| Compound | Space group | System | Method | Remark | Result |
|---|---|---|---|---|---|
| ScTi$_{2}$Ir$_{9}$ | P4/mmm | - | BLYP | doubtful: it includes the strain energy of another functional's geometry | formation energy -0.68 eV per atom |
| ordered Cs$_{0.5}$Rb$_{0.5}$NaSe$_{0.25}$S$_{0.75}$ | I4mm | - | MACE-MPA-0 (machine-learned potential) | - | shear modulus (Hill average) 11.35 GPa; Young's modulus (Hill average) 29.06 GPa; highest zone-centre vibration of the computed cell 210.3 cm⁻¹; energy of mixing from CsRbNa2S2 and CsRbNa2Se2 in the P4mm structure 1.824 meV/atom; Poisson's ratio (Hill average) 0.280; longitudinal speed of sound in a polycrystal 3.431 km/s |
| ordered W$_{2.5}$Mo$_{2.5}$Ge$_{3}$ | P1 | neutral missing germanium atom (next to 5 Mo and 5 W), 32 atoms/cell | DFT-LDA | - | density of states within about 0.4 eV of the Fermi level 0.602 states/eV per atom |
| (100) FeCo$_{5}$Zn$_{2}$ surface | I4/mmm | 5.9-Å-thick slab | r²SCAN | - | magnetic moment 1.36 μB per atom |